DFT results

- CuP2 (P21/c): PBEsol electron effective mass m* 0.66 m_e
- InTiO$_3$ (Pm-3m): revPBE electronic DOS in a window of about ±0.2 eV centered on the Fermi energy 0.282 states/eV per atom
- Zn5SSe3Te (Imm2), -1.6% biaxial strain in the (001) plane: PBE (remark: doubtful) static relative permittivity 10.8
- WTaAl$_4$ (Imma): MACE-MPA-0 (machine-learned potential) V/N 15.5 Å³/atom
- SnSi7C8 (R3m), +3% biaxial strain in the (0001) plane: GFN1-xTB (tight binding) orientationally averaged effective hole mass (harmonic average) 1.167 m_e
- ordered Sn$_{0.5}$Si$_{0.5}$O$_2$ (Cc), +2.4% [010] uniaxial strain: PBEsol strain energy E$_s$ 0.417 meV/atom, uniaxial stress (+ tensile, − compressive) 0.710 GPa
- Mg$_2$Cd$_3$ZnTe$_6$ (C222), +1% [100] uniaxial strain: r2SCAN maximum first-shell bond length around tellurium 2.846 Å, average transverse strain -0.387 %
- SiP, two-dimensional structure, biaxially strained in plane by +1%: r2SCAN VBM depth below vacuum 5.99 eV
- beta-Ga$_2$O$_3$: PBEsol formation energy -1.97 eV per atom [experiment: formation enthalpy -1089.1 kJ/mol (β, monoclinic)]
- TaNbC (P3m1), 40% unlike-species pairs, P3m1 ordering: PBE V/N 14.0 Å³/atom
- Cu$_2$MnSn (Ama2), +1% [100] uniaxial strain: PBEsol (remark: not the ground state) electronic DOS in a window of about ±0.2 eV centered on the Fermi energy 0.703 states/eV per atom, spin polarization near E$_F$ -31.09 %, maximum atom-resolved spin moment 2.681 Bohr magnetons, strain energy E$_s$ 0.754 meV/atom, uniaxial stress (+ tensile, − compressive) 1.532 GPa [experiment: unstrained Cu2MnSn (Heusler, Fm-3m): ordered moment 4.1 μB (for Mn)]
- Nb$_3$Mo$_3$CoAg (R3), under biaxial strain of +1.5% in the (0001) plane: PBE V/N 16.4 Å³/atom